Computed values

Crystal & Symmetry & Case & Theory & Computed smallest direct gap [eV] & expt. \\
\hline
KSrZrNbO6 & F-43m & - & r2SCAN & 2.820 & - \\
Sn$_2$Ge$_2$SSe$_3$ & Pm, No. 6 & at 1.5 GPa & rev-vdW-DF2 & 0.624 & - \\
HgCdPBr & Pmm2, No. 25 & - & B3LYP & 2.162 & - \\
wurtzite AlSb & - & - & GW (G0W0 from LDA) & 1.393 & AlSb (F-43m): smallest direct gap = 2.21 eV (298 K) \\
Pb$_3$F$_5$I & Cmc2$_1$, No. 36 & - & HSE06 & 4.617 & - \\
Mo$_4$S$_5$Se$_3$ & P3m1, No. 156 & +1% biaxial strain in the (0001) plane & HSE06@PBE & 1.280 & - \\
PtSn$_3$S$_7$Se & R3m, No. 160 & +0.5% uniaxial strain along [0001] & HSE06@PBE & 1.491 & - \\
half-Heusler CoTiSb & - & +1.2% uniaxial strain along [110] & WC & 1.720 & - \\